First-principles data

Task: estimate the DFT-r2SCAN result for Co₃Cu (#166) (remark: the magnetic order is undecided).
Answer: magnetization M 0.00 μB per atom

Q: What does DFT-r2SCAN give for Ta₂GeB₂ (#59)?
A: The formation enthalpy is -0.56 eV/atom.